First-principles data

With PBE+D3(BJ), we obtain for copper(II) selenide in P4/nmm a unit-cell parameter a of 3.709 Å, a cell length c of 5.237 Å, a mass per unit volume of 6.570 g/cm^3, an average nearest-neighbour interatomic distance of 2.425 Å and a mean layer spacing of 5.237 Å. Experimentally, CuSe (klockmannite (α), P63/mmc) has a density of 5.99 g/cm³.
Calculations on Cu_Fe (site 3 of 3) in Fe7Ru in P-6m2 (1-in-21 replacement) with r2SCAN meta-GGA yield a unit-cell parameter a of 5.122 Å, a cell length c of 4.407 Å and an average distance from the dopant site to its 12 nearest neighbors of 2.609 Å.
With DFT (PBE), we obtain for HfZr5N6 in P-6m2 a unit-cell parameter a of 3.185 Å and a cell length c of 16.47 Å.
Calculations on O substituting for N (next to 1 Mg and 3 Sn) in MgSnN2 in P3m1 (12.5% O) with DFT (PBEsol) yield a unit-cell parameter a of 3.459 Å, a cell length c of 5.512 Å, an average distance from the dopant site to its 4 nearest neighbors of 2.177 Å and a per-atom volume change ΔV/V_0 of 1.695 %.
With DFT-LDA, we obtain for TiTaCo6 in P4/mmm a unit-cell parameter a of 3.530 Å and a cell length c of 7.034 Å.
Calculations on Ti_Ta (next to 8 Ta) in Ta7Nb in Im-3m (1-in-28 replacement) with DFT (PBE) yield a unit-cell parameter a of 6.631 Å, an average distance from the dopant site to its 8 nearest neighbors of 2.872 Å and a per-atom volume change ΔV/V_0 of -0.242 %.
Calculations on Al_Sn in Ti6BSn2 in P-62m (1-in-6 replacement) with DFT (PBE) yield a unit-cell parameter a of 7.155 Å, a cell length c of 3.407 Å, an average distance from the dopant site to its 9 nearest neighbors of 2.811 Å and a per-atom volume change ΔV/V_0 of -1.250 %.
With DFT (PBE), we obtain for Pd2GeSi in Pmn21 a unit-cell parameter a of 3.461 Å, a unit cell dimension b of 5.829 Å, a cell length c of 6.276 Å, a mass per unit volume of 8.226 g/cm^3, an average nearest-neighbour interatomic distance of 2.498 Å and a shortest interatomic distance d_min of 2.454 Å.
Calculations on Mg2ZnO3 in P-3m1 with DFT (PBEsol) yield a unit-cell parameter a of 2.996 Å and a cell length c of 7.307 Å.
With DFT (PBEsol), we obtain for C_N (next to 3 Ga and 3 In) in GaAlInN3 in P3m1 (16.7% C-doped) a unit-cell parameter a of 3.043 Å, a cell length c of 7.662 Å, an average distance from the dopant site to its 6 nearest neighbors of 2.257 Å and a per-atom volume change ΔV/V_0 of 1.568 %.
Calculations on Al16As4PN11 in I-42m with DFT (PBE) yield a unit-cell parameter a of 9.568 Å and a cell length c of 9.631 Å.
With DFT (PBEsol), we obtain for Hg substituting for Al in Al2SbAs in P-4m2 (12.5% Hg) a unit-cell parameter a of 4.191 Å, a cell length c of 6.020 Å, an average distance from the dopant site to its 4 nearest neighbors of 2.678 Å and a per-atom volume change ΔV/V_0 of 1.633 %.
With rev-vdW-DF2, we obtain for Sb_W in WMoS2Te2 in P3m1 (1-in-4 replacement) a unit-cell parameter a of 3.397 Å, a cell length c of 13.18 Å, an average distance from the dopant site to its 6 nearest neighbors of 2.831 Å and a per-atom volume change ΔV/V_0 of 3.548 %.
With DFT (PBEsol), we obtain for AuAg7 in Pmm2 a unit-cell parameter a of 2.846 Å, a unit cell dimension b of 4.713 Å and a cell length c of 9.956 Å.
With DFT-LDA, we obtain for AgAuSSe in R3m a unit-cell parameter a of 3.981 Å, a cell length c of 19.76 Å, a mass per unit volume of 7.641 g/cm^3, an average nearest-neighbour interatomic distance of 2.397 Å and a shortest interatomic distance d_min of 2.337 Å.
Calculations on L10 NiZn in P4/mmm with DFT (PBE) yield a unit-cell parameter a of 2.711 Å, a cell length c of 3.278 Å, a mass per unit volume of 8.549 g/cm^3, an average nearest-neighbour interatomic distance of 2.522 Å and a shortest interatomic distance d_min of 2.522 Å. In experiments on NiZn (P4/mmm), a = 3.87 Å (L1_0, face-centred tetragonal cell).
With DFT (PBE), we obtain for Se_S in dihafnium sulfide in P6_3/mmc (1-in-8 replacement) a unit-cell parameter a of 3.394 Å, a cell length c of 11.89 Å, an average distance from the dopant site to its 6 nearest neighbors of 2.703 Å and a per-atom volume change ΔV/V_0 of 0.980 %.
With r2SCAN meta-GGA, we obtain for Ti substituting for Zr in Hf3Zr2N5 in C2/m (1 in 6) a unit-cell parameter a of 5.543 Å, a unit cell dimension b of 3.206 Å, a cell length c of 13.21 Å, an average distance from the dopant site to its 6 nearest neighbors of 2.232 Å and a per-atom volume change ΔV/V_0 of -1.262 %.
With r2SCAN meta-GGA, we obtain for As_Si in HfZr3Si4S4 in I4mm (12.5% As-doped) a unit-cell parameter a of 5.040 Å, a cell length c of 16.11 Å, an average distance from the dopant site to its 8 nearest neighbors of 2.696 Å and a per-atom volume change ΔV/V_0 of 0.512 %.
With DFT (PBE), we obtain for B_Si (next to 1 C) in CSi3 in R3m (1-in-21 replacement) a unit-cell parameter a of 3.369 Å, a cell length c of 17.52 Å, an average distance from the dopant site to its nearest neighbor of 1.664 Å and a per-atom volume change ΔV/V_0 of -3.042 %.
Calculations on Bi substituting for Te (next to 3 Mo) in TaMoS2Te2 in P3m1 (12.5% Bi) with PBE+D3(BJ) yield a unit-cell parameter a of 3.402 Å, a cell length c of 12.75 Å, an average distance from the dopant site to its 3 nearest neighbors of 2.898 Å and a per-atom volume change ΔV/V_0 of 0.501 %.
With DFT (PBEsol), we obtain for F substituting for O (site 3 of 3) in Mg4ZnO5 in R-3m (6.67% F) a unit-cell parameter a of 3.004 Å, a cell length c of 37.14 Å, an average distance from the dopant site to its 6 nearest neighbors of 2.270 Å and a per-atom volume change ΔV/V_0 of 2.784 %.
With DFT (PBEsol), we obtain for As_Ge (next to 4 Si) in Ge2Si in F222 (-1% (110) biaxial strain ({100} of the parent cubic lattice), 25% As-doped) a unit-cell parameter a of 5.551 Å, a unit cell dimension b of 5.763 Å, a cell length c of 16.58 Å, an average distance from the dopant site to its 4 nearest neighbors of 2.419 Å and a per-atom volume change ΔV/V_0 of 2.004 %.
Calculations on beta-germanium nitride with DFT (PBE) yield a unit-cell parameter a of 8.127 Å, a cell length c of 3.113 Å, a mass per unit volume of 5.108 g/cm^3, an average nearest-neighbour interatomic distance of 1.853 Å and an average distance d_avg from Ge to the 4 nearest atoms of 1.857 Å. Experiment gives Ge3N4 (P63/m) a = 8.038, c = 3.074 Å (β). Experiment gives Ge3N4 (phase not stated) a density of 5.25 g/cm³ (300 K).